Computed values

Q: What does r2SCAN+rVV10 give for NaBaCuO3 (P2/m)?
A: The density is 4.82 g/cm³ and the cohesive energy is 4.39 eV/atom.

Task: estimate the PET-MAD, harmonic (on a structure that the potential relaxed and DFT didn't) result for ZnBeSe2 (Cm, No. 8).
Answer: lowest optical phonon at Γ (negative if imaginary) by a learned potential 67 cm⁻¹, highest phonon at Γ without the LO shift by a learned potential 518 cm⁻¹, lowest phonon among the waves that double the cell (negative if imaginary) by a learned potential 55 cm⁻¹, most imaginary phonon (negative, or 0 if there is none) by a learned potential 0 cm⁻¹, top of the phonon spectrum by a learned potential 540 cm⁻¹ and mean phonon frequency by a learned potential 237 cm⁻¹